ZrNi₉Zn₂ (R-3m) by DFT (r2SCAN) → electronic DOS at the Fermi energy 0.78 per eV per atom
SrPd₇Sb₂P₂ (C2/m) by DFT (r2SCAN) → electronic DOS at the Fermi energy 0.44 per eV per atom
NbV2Ir (Ama2) by DFT (r2SCAN) → electronic DOS at the Fermi energy 0.52 per eV per atom
SrPd2Au10 (Fmmm) by DFT (r2SCAN) → electronic DOS at the Fermi energy 0.29 per eV per atom
Fe3CoAs8 (P2/m) by DFT (r2SCAN) → electronic DOS at the Fermi energy 0.12 per eV per atom
Ag₂Te₂Se (P-1) by r2SCAN+rVV10 → electronic DOS at the Fermi energy 0.17 per eV per atom
Mg₆IrZn₁₂ (R-3) by DFT (r2SCAN) → electronic DOS at the Fermi energy 0.29 per eV per atom
YNiAl (Pbcm) by DFT (r2SCAN) → electronic DOS at the Fermi energy 0.68 per eV per atom